* ordered Cd0.5Zn0.5Te (#156): LDA volume per atom 30 A^3/atom
* NbRuCuAl (#47): r2SCAN calculated bandgap 0.0 eV
* PtCu3 (Pm-3m): PBEsol density of electronic states g(E) within roughly 0.2 eV on either side of the Fermi level 0.449 states/eV per atom
* Ca5ZnO6 (#187), -1.5% equibiaxial strain in (0001): PBE+D3 calculated bandgap 2.4 eV
* ZnSiSb2 (#156): SCAN (remark: doubtful: it includes the strain energy of another functional's geometry) formation energy 0.1 eV per atom
* CdPb4Se5 (#119): PBE effective mass of electrons 0.61 m_e
* Al2In2NAs2Sb (#25): PBE formation energy -0.1 eV per atom
* Be2Pb2As3P (#160): PBEsol calculated bandgap 0.0 eV
* Ga2Al2SbAs3 (#42), P = 3 GPa: PBEsol cell length a 8.083 angstrom, unit-cell parameter b 8.078 angstrom, c lattice constant 11.40 angstrom, calculated density 4.819 g/cm³, average distance from each atom to its closest neighbor 2.446 angstrom, shortest Al–X distance (X in the first shell) 2.422 angstrom
* Fe2GeO (#65): MACE-MPA-0 (machine-learned potential) (remark: doubtful: it relaxed to a cell whose proportions differ from the given one's by over 8%) volume per atom 16 A^3/atom
* KAg3Li4S4 (#215): MACE-MPA-0 (machine-learned potential) volume per atom 20 A^3/atom
* La2NAs (#156): LDA volume per atom 28 A^3/atom
* ordered Ga0.5Al0.5P (#26), sheared by +3.38% between the [010] and [001] axes: PBE hole effective mass mh* harmonically averaged over directions 0.347 m_e, strain energy 2.931 meV atom⁻¹, shearing stress 1.331 GPa
* ordered Ge0.1Si0.9 (#119), [100] axis strained uniaxially by +1.6%: SevenNet-l3i5 (machine-learned potential) strain energy 2.030 meV atom⁻¹, stress along the uniaxial loading direction (positive for tension) 1.963 GPa
* BaSrHfTiO6 (P4/mmm): optB88-vdW (remark: doubtful: it includes the strain energy of another functional's geometry) configurational energy (P42/mmc ordering taken as zero) -5.503 meV atom⁻¹
* ZnGePSb (#25), in the unit cell of ZnSiPSb: PBE average distance from each atom to its closest neighbor 2.422 angstrom, ⟨d⟩ from the Ge site to its 4 NNs 2.508 angstrom